Computed values

* a single Pt adatom on monolayer WSe2: r2SCAN+rVV10 shortest interatomic distance to Se at the top of the lowest hopping barrier 2.42 Å, adatom height at the transition state of the easiest hop, relative to the clean surface's outermost atom 1.64 Å, Bader charge at the transition state for the most favourable hop -0.10 e, abs(ms) of the adatom from Hirshfeld partitioning, saddle point of the lowest-barrier hop 0.00 Bohr magnetons
* diamond (carbon), substitutional Cd dopant, 1×10²⁰ cm⁻³ of defects in the -2 charge state, neglecting phonon-carrier scattering: r2SCAN + T-matrix and Boltzmann transport (remark: this method missed its lab check on dopants that give free carriers) κL reduction at 300 K 81 %, additional thermal resistivity at 300 K 1.8 m K/kW
* gaseous TiCp(NH2)⁻, anion of: amido(cyclopentadienyl)titanium: ωB97M-V//ωB97X-D3(BJ) (remark: a ground state's spin is unsure; spin-contaminated; more diffuse functions might bind the anion more; the ion is at best metastable) 2S+1 (ground state) 2
* a single Ir adatom at a B step (with a triangular microfacet) of Rh(111): r2SCAN+rVV10 (remark: the adatom is metastable, as it's lower once it enters or rearranges the surface; the slab's magnetism may be an artefact) adatom energy at the step bottom relative to the terrace -1.181 eV
* gaseous MoO(OMe)2, name: dimethoxooxomolybdenum: B2GP-PLYP-D3(BJ)//ωB97X-D3(BJ) (remark: not checked against measurements; a ground state's spin is unsure) vertical ionization energy 7.11 eV, ionization energy (adiabatic) 7.01 eV, EA_vert 0.26 eV, adiabatic electron affinity 0.91 eV
* gas-phase reaction Ge(NiPr2)4 → GeH(NiPr2)3 + iPrN=CMe2: ωB97M-V//PBE0-D3(BJ) (remark: not checked against measurements) one-step activation enthalpy at 298 K 272.9 kJ/mol, Δ‡G (one step, 298 K, 1 bar) 271 kJ/mol, Δ‡G (one step, 500 K, 1 bar) 271 kJ/mol, Δ‡G (one step, 700 K, 1 bar) 272 kJ/mol
* hydroxylated wurtzite ZnO(0001), with 5.6 bridging OH per nm², band of the O-H stretch of OH bonded to three Zn (2 modes per cell) at the reacting site before the step O-H* + SiMe3(NMe2) → O-SiMe3* + HNMe2, 1.1 nm² cell: PBEsol (remark: not checked against measurements; the slab has an unscreened polarization field; rough, from few k-points) infrared band strength per cell, summed over the two in-plane axes 1.0 km/mol
* clean copper (111) versus OH-terminated amorphous SiO2 (4.1 OH/nm²), initial uptake of HfCl4 after the inhibitor CF3COOH (100 Pa; a full layer wherever it stays), partial pressure of the precursor: 10 Pa: transition-state theory on rev-vdW-DF2//r2SCAN+rVV10 (no better than guessing on published processes) (remark: this method missed its lab check on sticking probabilities; first steps on ideal surfaces, not a film's selectivity; one patch of a glass that a learned potential made; the limits are for a further step that takes 1 s or no time; the slab has a lower form; this approach missed its lab check on selectivity; uptake on Cu(111) is rough) log10 uptake-rate ratio, Cu(111) over SiO2, at 350 °C (lower bound) -10.1, upper bound on log10 of the uptake-rate ratio, Cu(111) to SiO2, at 350 °C 0.9
* a-Al2O3 with chemisorbed Ru(CO)3(tmm·H) (OH: 7.2 nm⁻², bound through O, formed from Ru(tmm)(CO)3 + O-H*), reaction Ru(CO)3(tmm·H)* + H2 → Ru(CO)2(tmm·H)(H2)* + CO, 1.11 nm² supercell: rev-vdW-DF2//r2SCAN+rVV10 (remark: not checked against measurements; a higher saddle may lie on the way; a lower path may exist; one patch of a glass that a learned potential made; the ligand could probably leave far faster unaided; the precursor's own reaction is doubtful; the saddle covers only part of the step; the saddle may be that of another motion; the slab has a lower form) surface reaction barrier starting from the adsorbed state 1.44 eV, saddle-point energy relative to the isolated reactants 1.32 eV
* the reaction SiH2N(CH3)2* → N(CH3)2* + SiH2* on W(110): optB88-vdW//rev-vdW-DF2 (remark: the same calculation in rev-vdW-DF2 missed its lab check) forward activation barrier from the adsorbed reactant 0.38 eV
* low-density a-InGaZnO4 (ρ = 4.75 g/cm³), Ga atom (neighbours O at 1.83, 1.83, 1.84 and 1.86 Å; nearest metal In at 2.98 Å; 3.48 Å from the defect) at interstitial H (charge 0; as H on metal; nearest metals Zn at 1.6 Å, Ga at 3.5 Å, Ga at 4.1 Å, Ga at 4.2 Å and In at 4.4 Å): HSE06 on r2SCAN geometries (remark: a learned potential made the glass; this form is never the stable one in HSE06) s-channel spin population in the atom's projector augmented-wave sphere -0.002 electrons, on-site p spin magnetisation within the PAW radius -0.002 electrons, net spin of d character in the atom's projector augmented-wave sphere 0.002 electrons
* ferroelectric orthorhombic zirconia, Ti atom occupying a Zr lattice site: DD-RSH-CAM (remark: less sure for a partly filled d or f shell; this method missed its lab check) E(0/−1) - E_VBM 4.14 eV, E_CBM - E(0/−1) 2.33 eV, E(−1/−2) - E_VBM 5.57 eV, E_CBM - E(−1/−2) 0.90 eV
* amorphous SiO2 with 4.1 OH per nm², phenol adsorbed, 1.45 nm² cell: r2SCAN+rVV10 (remark: one patch of a glass that a learned potential made; the reference surface relaxed to a lower form; the slab has a lower form) adsorption-induced change in cell dipole moment, positive with the positive end outward -0.27 e Å, ZPE correction to E_ads 0.07 eV, entropy change on adsorption (harmonic approximation, 250 °C, 1 bar) -191 J/(mol K)
* In2O3(111) (bixbyite, Ia-3, fluorinated surface, 3.4 F/nm²), reaction In(Me2amd)* + F* + H(Me2amd)(g) → In(Me2amd)2* + HF(g) (Me2amd = N,N'-dimethylacetamidinate) at a top In atom (originally bonded to 3 O and 3 F), 1.78 nm² surface cell: ωB97M-V//r2SCAN+rVV10 (remark: not checked against measurements; a state may be metastable) ligand uptake energy (negative = exothermic) 0.42 eV
* Cl-for-O substitution in amorphous Ga-Zn oxide with 1 Ga to every 5 Zn: HISS (remark: a learned potential made the glass; not checked against measurements) σ(ΔE_rxn) over sites for filling V_O from ½Cl2 (q = 0 → +1, EF = EC) 0.64 eV, σ(ΔE_rxn) over sites for filling V_O from ½Cl2 (q = +2 → +1, EF = EC) 0.66 eV
* gaseous AlCl3(OH2)⁻, doublet, in loosely held pieces, anion of: aquatrichloroaluminium: ωB97X-D3(BJ) minimum internuclear distance r_min(Al–Cl) 2.164 Å, d(Al–O) 1.736 Å
* Si(111) covered by 1 ML H (one per top Si atom), etch step (*Si)3SiF + HF(g) + HF(g) → (*Si)2SiF2 + *SiH + HF(g) (HF breaking the Si-Si back bond, with a second HF as the proton's relay), 1.15 nm² surface cell: RPBE//r2SCAN+rVV10 (remark: r2SCAN+rVV10 missed its lab check on barriers) E(TS) − E(adsorbed state) 2.09 eV, ΔETS (relative to the separated reactants) 1.84 eV, Ea,rev (from the adsorbed products) 1.94 eV
* HCHO* → HCO* + H* on the Si-terminated C54-TiSi2(111) surface: harmonic transition-state theory on r2SCAN+rVV10//rev-vdW-DF2 (remark: the same calculation in rev-vdW-DF2 missed its lab check on barriers) base-10 logarithm of the forward reaction rate constant in s⁻¹ at 200 °C 2.9, base-10 logarithm of the forward reaction rate constant in s⁻¹ at 300 °C 4.6, base-10 logarithm of the forward reaction rate constant in s⁻¹ at 400 °C 5.9, log10 of the reverse rate constant in s⁻¹ at 300 °C, per site at unit coverages 6.6, log10 of the reactive sticking coefficient at 300 °C 0.0
* single Ir adatom on Si0.5Ge0.5(100)-(2×1), with one H on each dimer atom, surface reaction allowed: HSE06+D3(BJ)//r2SCAN+rVV10 (remark: the same calculation in r2SCAN+rVV10 missed its lab check; it reacts with the surface, and a lower structure may well be missing) adsorption energy relative to the isolated gas-phase atom (positive = exothermic) 5.24 eV
* bare ruthenium(0001), reaction Ru(chd)(CO)3 → C9H7O3Ru* + H* (by C-H scission; Ru(chd)(CO)3 = tricarbonyl(1,3-cyclohexadiene)ruthenium) at a full inhibitor layer of pyridine (bound by pyridine → pyridine*; 2.5 per nm²), 1.57 nm² supercell: r2SCAN+rVV10 (remark: the inhibitors move aside, over an unknown barrier) Bader atomic charge of the Ru atom taking part in the reaction, at the transition state 0.03 e, Bader atomic charge of the C atom taking part in the reaction, at the transition state -0.02 e, Bader atomic charge of the H atom taking part in the reaction, at the transition state -0.18 e
* interstitial N in the subsurface of Al-terminated θ-CuAl2(001), weakest-bound N at 5.5 atoms/nm² (4/cell), most stable subsurface site at depth ≤ 2.15 Å, others still adsorbed: BEEF-vdW on rescaled rev-vdW-DF2 geometries (remark: the same calculation in rev-vdW-DF2 missed its lab check on pure metals; a whole plane shifted sideways, so it may depend on the slab's size) ΔE relative to on-surface N 0.74 eV
* SrHfO3 in its perovskite form, single-domain Pnma film, (001) epitaxy, isotropic in-plane strain +2%, pseudocubic b ≥ a, lattice vectors held fixed, 0 K: LDA (remark: not checked against measurements) large-signal εr (E ⊥ film plane, ±1 MV/cm) 26.2, out-of-plane induced polarization at 1 MV/cm 2.24 μC cm⁻², out-of-plane Wst at 1 MV/cm 1.12 J/cm³
* Fe atom dissolved interstitially in amorphous SiO2, +1 charge state, Fermi level at the middle of the gap, averaged over supercells using the most stable site in each: PBEsol on r2SCAN geometries (remark: not checked against measurements; a learned potential made the glass) solution energy referenced to bulk Fe 3.63 eV, incorporation energy relative to an isolated Fe atom -2.03 eV
* decomposition of adsorbed CCCCC to adsorbed CCCC and adsorbed atomic carbon on Si-terminated CoSi2(111): harmonic transition-state theory on rev-vdW-DF2 (remark: this method missed its lab check on barriers; the surface itself rearranges; the barrier may be far too high, as the path may not begin at the reactant's lowest pose) base-10 logarithm of the forward reaction rate constant in s⁻¹ at 200 °C -2.0, base-10 logarithm of the forward reaction rate constant in s⁻¹ at 300 °C 0.7, base-10 logarithm of the forward reaction rate constant in s⁻¹ at 400 °C 2.6, log10 of the reverse rate constant in s⁻¹ at 300 °C, per site at unit coverages 9.6